{"compound": "hexagonal MgLiP", "space_group": "P-62m, hexagonal", "system": "(10-10) surface plane, t_film = 22.7 Å", "method": "DFT-PBEsol", "ionization energy [eV]": 3.88}